Computed values

* Hf3TiC3N (R3m), (0001) in-plane biaxial strain of -1%: PBE perpendicular strain ε⊥ along the (0001) normal 0.498 %